First-principles data

r²SCAN+D4 predicts that C5H10PN (Pm) has a theoretical smallest valence-to-conduction band separation at the same k-point of 4.43 eV.
r²SCANh gives BeHF (Pna21) a theoretical smallest valence-to-conduction band separation at the same k-point of 7.39 eV, a ρ of 1.57 g/cm^3 and a decomposition energy (negative if stable) of 54 meV/atom.